PET-MAD-S 1.6 (machine-learned potential) gives Nb₂MoRu₄Ag (P4/mmm, #123) a volume per atom of 15.3 A^3/atom.
r2SCAN gives Y₂CrFeIn (Pmma, #51) ((2+2) SL) a volume per atom of 21.2 A^3/atom.
r2SCAN gives Sc₂Pt₂Pd₂ZnCd (P-4m2, #115) ((2+2) SL) a volume per atom of 16.4 A^3/atom.
PBEsol gives FeCoC (P2₁2₁2, #18) ((2+2) SL) a volume per atom of 8.9 A^3/atom.
PBEsol predicts that BaMgPb (Pnma, #62) has a volume per atom of 32.3 A^3/atom.
HSE03 predicts that SrFeCoP₂ (I-4m2, #119) has a volume per atom of 16.0 A^3/atom.
SevenNet-0 (machine-learned potential) predicts that MnCoN₂ (P-4m2, #115) ((1+1) SL) has a volume per atom of 9.7 A^3/atom.
PBEsol predicts that ordered Sn₀.₁₂₅Ge₀.₁₂₅Si₀.₇₅ (P222₁, #17) ((2+2) SL) has a volume per atom of 21.9 A^3/atom.